First-principles data

r2SCAN+U predicts that Mo2O3 (R-3c) has a density of 6.62 g/cm³ and an energy above competing phases of -79 meV/atom.

r2SCAN gives trigonal Pd7Ag2 (P-31m, trigonal) a density of 11.51 g/cm³, an energy above competing phases of 14 meV/atom, a cohesive energy of 3.85 eV/atom and a states at Fermi level of 1.04 per eV per atom.

r2SCAN gives rhombohedral Ti8O13 (R-3, rhombohedral) a density of 4.08 g/cm³, an energy above competing phases of 29 meV/atom and a cohesive energy of 6.73 eV/atom.

r2SCAN0 predicts that CuMg31O32 (P4/mmm) has a density of 3.79 g/cm³ and an energy above competing phases of 5 meV/atom.

r2SCAN predicts that InTaO3 (C2/m) has a density of 6.72 g/cm³, an energy above competing phases of 79 meV/atom and a cohesive energy of 6.19 eV/atom.

r2SCAN predicts that monoclinic Al4SiO8 (C2/m, monoclinic) has a density of 3.55 g/cm³, an energy above competing phases of 61 meV/atom and a cohesive energy of 6.40 eV/atom. In the lab, Al4SiO8 (2:1 mullite, Pbam) shows a density of 3.125 g/cm³ (298 K, X-ray diffraction).

r2SCAN+rVV10 predicts that La2GeS (R-3m) has a density of 5.63 g/cm³, an energy above competing phases of 37 meV/atom, a cohesive energy of 5.62 eV/atom and a states at Fermi level of 0.23 per eV per atom.

r2SCAN predicts that monoclinic CaLa3Fe4O12 (Pm, monoclinic) has a density of 6.16 g/cm³, an energy above competing phases of 10 meV/atom, a cohesive energy of 5.98 eV/atom and a states at Fermi level of 0.12 per eV per atom.